Computed values

Formula; Symmetry; Functional; Mean atomic volume [A^3/atom]
Cu2V3W5; P4mm; DFT (r2SCAN); 14.2